Simulation summary

Ra2TeH2 (I4/mmm) by TPSS -> computed bandgap 1.87 eV